First-principles data

tetragonal CaLiBi (P4/nmm) by DFT (PBEsol) -> bulk modulus 35 GPa
tetragonal Ta2MnPt9 (P4/mmm) by SevenNet-l3i5 (machine-learned potential) -> bulk modulus 228 GPa
KMnBiCl6 (P312) by DFT (PBEsol) -> bulk modulus 16 GPa
monoclinic TiTa2VS8 (P2/m) by rVV10 -> bulk modulus 43 GPa